Calculated properties

1. dysprosium dihydride (space group Fm-3m, cubic): r2SCAN density 7.86 g/cm³, states at Fermi level 0.21 per eV per atom [measured: density = 7.76 g/cm³ (fluorite)]
2. TaFeAs (space group F-43m), temperature: 300: r2SCAN lattice thermal conductivity in its best direction at 300 K by the Boltzmann equation in r2SCAN 27.62 W/(m K), lattice thermal conductivity in its worst direction at 300 K by the Boltzmann equation in r2SCAN 27.62 W/(m K), ratio of the best direction's lattice thermal conductivity to the worst's at 300 K by the Boltzmann equation in r2SCAN 1.00, mean lattice thermal conductivity with one isotope of each element at 300 K by the Boltzmann equation in r2SCAN 27.66 W/(m K), mean width of the phonons, as a share of their frequency, at 300 K by the Boltzmann equation in r2SCAN 0.5 %, share of the lattice thermal conductivity that is tunnelling between modes at 300 K by the Boltzmann equation in r2SCAN 0.0 %
3. IrTeI (space group P3m1): r²SCAN with spin-orbit coupling band gap by r2SCAN with spin-orbit coupling 0.72 eV, topological band gap by r2SCAN 0.00 eV
4. CBrCl3 (space group R3m, rhombohedral): rev-vdW-DF2 net magnetic moment 0.0 μB per atom
5. lithium zinc vanadate (space group Cmcm, orthorhombic): HSE06 theoretical least direct gap 4.57 eV
6. KSrCl3 (space group P3m1, trigonal): HSE06 theoretical band gap 6.1 eV
7. ScTcC2 (space group R-3m, rhombohedral): r2SCAN volume 11 Å³ per atom
8. SrPd2Si2 (space group I4/mmm): r2SCAN formation energy -0.8 eV per atom